First-principles data

Within PBEsol, CuMoNi4 in I422 is found to have a theoretical VBM–CBM gap of 0.00 eV.

BaIrGeO6 in P312 was studied in HSE06 (remark: doubtful), where its theoretical VBM–CBM gap equals 1.08 eV.